First-principles data

Within LAK ΔSCF on r2SCAN geometries, an O atom (neighbours Ga at 1.86 Å (which has 4 O), In at 2.14 Å (5 O), In at 2.17 Å (5 O); 2.06 Å from the defect) at an O vacancy (charge +2; the missing O was bonded to 3 In; nearest metals In at 2.0 Å, In at 2.3 Å, In at 2.4 Å, Ga at 3.1 Å and Ga at 3.4 Å) in a-InGaZnO (In:Ga:Zn = 3:2:1) (remark: not checked against measurements; a learned potential made the glass; without the cell's charged background, about 0.2 eV higher per unit of positive charge) is found to have a core-level O 1s binding-energy shift (relative to its element's mean in the defect-free film) of 0.74 eV.
Within r2SCAN+rVV10, the reaction Hf-O + H2 → Hf-H + H-O of one molecule with one Hf-O bond in amorphous La2Hf2O7 (at one 1.98 Å bond picked for a low transition state, with the attacked Hf bonded to 6 O, and the leaving O to 1 Hf and 2 La at angles of 106° and 128° to the bond, at the transition state) (remark: a learned potential made the glass; other bonds change too; the attacked bond doesn't fully break) is found to have a distance from the attacked Hf to the leaving O of 2.12 Å, a distance from the attacked Hf to the molecule's attacking H of 2.83 Å, a distance from the molecule's attacking H to the transferred H of 1.20 Å and a distance from the leaving O to the transferred H of 1.05 Å.
Within ωB97M-V//ωB97X-D3(BJ), the oxidative addition of CH4 to Rh(hfac)(CO) in the gas phase, giving RhH(hfac)(CH3)(CO) (hfac: hexafluoroacetylacetonate) (remark: this method missed its lab check on transition metals' reaction enthalpies; a species has a lower, rearranged form) is found to have a reaction enthalpy at 298 K of -32.2 kJ/mol, a Gibbs energy of reaction at 100 °C and 1 bar of 18.3 kJ/mol, a Gibbs energy of reaction at 200 °C and 1 bar of 32.0 kJ/mol, a Gibbs energy of reaction at 300 °C and 1 bar of 45.5 kJ/mol and a Gibbs energy of reaction at 400 °C and 1 bar of 58.7 kJ/mol.
the transition state for gas-phase oxidative addition of CH3OH to RhCl(PF3) to give RhH(CH3O)Cl(PF3) (singlet path) was studied in ωB97X-D3(BJ), where its O-H distance (breaking bond) equals 1.46 Å, its O-H Mayer bond order (breaking bond) equals 0.28, its Rh-O distance (forming bond) equals 2.02 Å, its Rh-O Mayer bond order (forming bond) equals 0.55, its Rh-H distance (forming bond) equals 1.55 Å and its Rh-H Mayer bond order (forming bond) equals 0.68.
An Ir dopant on a Hf site in hafnon (HfSiO4) was studied in r2SCAN meta-GGA (remark: this charge state isn't settled), where its distance from the Ir atom to its nearest neighbour, O (charge -5) equals 2.08 Å and its displacement of the Ir atom from the lattice site (charge -5) equals 0.76 Å.
The complex formed by a N dopant on an O site and an interstitial H atom in bixbyite In2O3 (space group Ia-3, no. 206) (net spin 0 μB at charge +2 and 1 μB at charge +1, in a metastable form at charge +2) was studied in DD-r2SCAN (remark: one charge is never the lowest (negative U); a lower electronic state was found; one vibration describes it poorly; from an extrapolated curve; such barriers missed their lab check, and real ones can be far lower), where its classical capture barrier from the configuration-coordinate curves (electron capture at charge +2) equals 0.33 eV and its Marcus capture barrier (electron capture at charge +2) equals 0.06 eV.
Within B3LYP-D4/C-PCM, the second TS of aqueous Ga–N bond scission by the HF/H3O⁺ pair in GaF2(H2O)-NHGa(OH)2(H2O) (a molecular model of GaN) (3 further explicit waters, etchant at 1 mol/L, its parts already together, a path on which the metal first binds the new group; at this point: Ga-N breaks and H transfer) is found to have a Ga-N distance (bond to the leaving group) of 2.888 Å and a magnitude of the imaginary frequency of 170 cm-1.
An In atom (bonded to 4 O; to 5 O without the defect; 1.85 Å from the defect) at an O vacancy with one H 2.6 Å away (charge -1; as H on metal; the missing O was bonded to 2 In and 1 Zn; the metals nearest to the vacant site are Zn at 1.7 Å, In at 1.7 Å, In at 1.9 Å, In at 3.2 Å and Zn at 3.7 Å) in a-InZnO (In:Zn = 1:2) was studied in HSE06 on r2SCAN geometries (remark: such values missed their lab check, which had only other elements; a learned potential made the glass; metals trap two of the electrons, and in HSE06 such forms are almost never as stable as charge +1), where its quadrupole coupling C_Q of ¹¹⁵In equals -139 MHz.